DFT results

Q: What does LDA on r²SCAN+rVV10 geometries give for F substituting for O at the 180° domain wall on (100) in tetragonal PbTiO3 (with a and b clamped to SrTiO3, charge +1, defect at (0.5, 0.5, 0) of the non-polar parent's cell, one defect per 65 Å² of wall, wall moving held flat) (remark: not checked against measurements; uncorrected for its images' field, which can attract the wall; may not be converged with the cell's length)?
A: The barrier to the wall stepping through the defect in the more favorable direction is 0.193 eV, the barrier to the wall stepping through the defect in the less favorable direction is 0.194 eV, the overall energy barrier for the domain wall to pass the defect, easier direction is 0.516 eV and the maximum cumulative energy rise as the domain wall passes the defect, harder direction is 0.516 eV.

Task: estimate the HSE06 on r²SCAN+rVV10 geometries result for B in place of Al at the 180° domain wall on (10-10) in wurtzite AlN (the zigzag inversion boundary IDB*, charge 0, one defect per 93 Å² of wall, wall moving held flat) (remark: not checked against measurements).
Answer: barrier to the wall stepping through the defect in the more favorable direction 2.822 eV, barrier to the wall stepping through the defect in the less favorable direction 2.887 eV, overall energy barrier for the domain wall to pass the defect, easier direction 3.231 eV, maximum cumulative energy rise as the domain wall passes the defect, harder direction 3.232 eV and ΔE‡ for motion of the undefected domain wall, same area of wall 3.071 eV

Q: What does HSE06 on r²SCAN+rVV10 geometries give for H dopant on the N sublattice at the (10-10)-plane 180° domain wall in wurtzite AlN (the zigzag inversion boundary IDB*, charge +2, one defect per 93 Å² of wall, wall moving held flat) (remark: not checked against measurements; uncorrected for its images' field, which can attract the wall)?
A: The barrier to the wall stepping through the defect in the more favorable direction is 2.497 eV, the barrier to the wall stepping through the defect in the less favorable direction is 3.274 eV, the overall energy barrier for the domain wall to pass the defect, easier direction is 3.624 eV and the maximum cumulative energy rise as the domain wall passes the defect, harder direction is 3.693 eV.

Task: estimate the PBEsol on r²SCAN+rVV10 geometries result for Li-site Sc at the (11-20) 180° domain boundary in R3c LiNbO3 (the Y wall, charge +2, defect at (0.25, 0.25, 0.25) of the non-polar parent's rhombohedral cell, one defect per 82 Å² of wall) (remark: not checked against measurements; uncorrected for its images' field, which can attract the wall).
Answer: barrier to the wall stepping through the defect in the more favorable direction 0.564 eV, barrier to the wall stepping through the defect in the less favorable direction 0.602 eV, overall energy barrier for the domain wall to pass the defect, easier direction 0.660 eV and maximum cumulative energy rise as the domain wall passes the defect, harder direction 0.673 eV